- Au3TiMg2 (P4/mmm, No. 123), (101) slab, 12.0 Å slab: r²SCAN total magnetic moment per atom 0.20 μB per atom
- AlDyO3 perovskite: MS-B86bl total magnetic moment per atom 1.00 μB per atom
- FeCoB2 (Pmc21): OFR2 total magnetic moment per atom 0.26 μB per atom
- Ni3CoFe (R3m, No. 160), (11-20) slab, 8.6 Å slab: GGA-PBEsol total magnetic moment per atom 1.29 μB per atom
- FeMoBaP2 (I-4m2, No. 119), (100) slab, 7.7 Å slab: mTASK total magnetic moment per atom 0.48 μB per atom
- Hf2FeCu (P4/mmm), (110) surface, 8.8 Å film: HLE17 total magnetic moment per atom 0.02 μB per atom
- Al5NiCo2Ru2 (Amm2, No. 38): GGA-PBEsol total magnetic moment per atom 0.01 μB per atom
- Au4TiMg, thin film exposing the (010) face, ~9 Å thick ({001} of the parent tetragonal lattice), outermost Au replaced by Cu: GGA-PBEsol total magnetic moment per atom 0.22 μB per atom
- Mn2Fe2PdNi3 (P4/mmm), (110) surface, 5.6 Å film: GGA-PBEsol total magnetic moment per atom 1.98 μB per atom
- Cu3Ni2Ru2 (R3m, No. 160), (11-20) slab, 6.4 Å slab: r²SCAN total magnetic moment per atom 0.40 μB per atom
- SmOF (Pnma): GAM total magnetic moment per atom 1.67 μB per atom
- Ba2Mn3As2O2 (I4/mmm): r2SCAN+SOC (remark: not the ground state) total magnetic moment per atom 1.11 μB per atom
- Sn2FeY6 (P-62m, No. 189), (10-10) slab, 20.9 Å slab: vdW-DF2 total magnetic moment per atom 0.03 μB per atom
- Eu2PBr (R-3m, No. 166), (10-10) slab, 6.1 Å slab: r²SCAN total magnetic moment per atom 3.50 μB per atom
- Co5NbSc4 (P4/mmm, No. 123): r²SCAN total magnetic moment per atom 0.26 μB per atom
- NbFeNi2 (I4/mmm): GGA-PBEsol total magnetic moment per atom 0.43 μB per atom
- AlTi2, thin film exposing the (010) face, thickness ≈ 9 Å, In substituted for the outermost Al: GGA-PBEsol total magnetic moment per atom 0.10 μB per atom
- D019 PtCo3, (0001) slab, 6.1 Å slab: r2SCAN+rVV10 total magnetic moment per atom 1.56 μB per atom
- Ti2UO6 (C2/m, No. 12): HISS total magnetic moment per atom 0.22 μB per atom
- Ti4HF7 (P-43m, No. 215): GGA-PBEsol total magnetic moment per atom 0.67 μB per atom
- Al6OsReU4 (P-3m1, No. 164): mBEEF total magnetic moment per atom 0.87 μB per atom
- Mn2CoO6 (C2/m): HSE06 (remark: not the ground state) total magnetic moment per atom 0.78 μB per atom
- WCo2Ni (I-4m2), (100) surface, 7.1 Å film: GGA-PBEsol total magnetic moment per atom 0.35 μB per atom
- Bi2FeF8 (C2/m, No. 12), (100) slab, 9.3 Å slab: r2SCAN+rVV10 total magnetic moment per atom 0.36 μB per atom